First-principles data

[ωB97M-V//ωB97X-D3(BJ)] CoCl₂ + HI → CoClI + HCl (gas-phase protonolysis) (remark: this method missed its lab check on transition metals' reaction enthalpies): ΔH_rxn at 298 K = -12.7 kJ/mol, Δ_rG(100 °C, 1 bar) = -14.0 kJ/mol, Δ_rG(200 °C, 1 bar) = -14.2 kJ/mol, Δ_rG(300 °C, 1 bar) = -14.5 kJ/mol, Δ_rG(400 °C, 1 bar) = -14.6 kJ/mol
[PBE0-D3(BJ)] gas-phase reaction TeH(OtBu) → TeH(OH) + Me2C=CH2 (remark: not checked against measurements): enthalpy of reaction at 298 K = 71.9 kJ/mol, reaction entropy at 298 K and 1 bar = 176 J/(mol K)
[RPBE//PBE0-D3(BJ)] gas-phase reaction CH3C(CH3)NH → CH3C(CH3)N + H (remark: not checked against measurements): enthalpy of reaction at 298 K = 351.5 kJ/mol
[r²SCAN-D4//ωB97X-D3(BJ)] the gas-phase reaction HCl + SiH3OSiOSiH3 → SiHCl(OSiH3)2, second reactant: a molecular model of a twofold Si, which is a silylene; surface modeled: silica (remark: not checked against measurements): ΔH_rxn at 298 K = -263.8 kJ/mol
[r²SCAN-D4//PBE0-D3(BJ)] gas-phase reaction RhF3 + H2 → RhHF2 + HF (remark: not checked against measurements): enthalpy of reaction at 298 K = -66.3 kJ/mol
[PBE0-D3(BJ)//ωB97X-D3(BJ)] gas-phase reaction HfCpCl3 + SiH(NH2)3 → HfHCl3 + Si(NH2)3(cyclo[CHCHCHCHCH]), second reactant: a molecular model of a hydride on nitride; surface modeled: silicon nitride (remark: not checked against measurements): ΔH_rxn at 298 K = 188.5 kJ/mol
[rev-vdW-DF2//PBE0-D3(BJ)] gas-phase reaction Si(CH3)3(N(CH3)2) → Si(CH2)(CH3)(N(CH3)2) + CH4 (remark: not checked against measurements): enthalpy of reaction at 298 K = 183.9 kJ/mol
[PBE0-D3(BJ)] the gas-phase reaction PH2(SH) → PH + H2S (remark: not checked against measurements): enthalpy of reaction at 298 K = 223.5 kJ/mol, reaction entropy at 298 K and 1 bar = 135 J/(mol K)
[r²SCAN+rVV10//PBE0-D3(BJ)] gas-phase reaction ZrBr4 → ZrBr3 + Br (remark: not checked against measurements): enthalpy of reaction at 298 K = 416.0 kJ/mol
[PBE0-D3(BJ)//ωB97X-D3(BJ)] SiH₃N(CH₃)₂ + HI → SiH₂IN(CH₃)₂ + H₂ (gas-phase protonolysis): ΔH_rxn at 298 K = -90.5 kJ/mol
[CCSD(T)//ωB97X-D3(BJ)] NbF₅ + HCl → NbClF₄ + HF (gas-phase protonolysis) (remark: the same calculation in ωB97M-V missed its lab check on transition metals' reaction enthalpies): ΔH_rxn at 298 K = 26.8 kJ/mol
[r²SCAN-D4//ωB97X-D3(BJ)] NbF₅ + H₂O₂ → Nb(OOH)F₄ + HF (gas-phase protonolysis) (remark: the same calculation in ωB97M-V missed its lab check on transition metals' reaction enthalpies): ΔH_rxn at 298 K = 3.7 kJ/mol